DFT results

Within r²SCAN, BaIrAlO6 (barium iridium aluminum oxide) (#163) is found to have a formation energy of -1.95 eV atom⁻¹.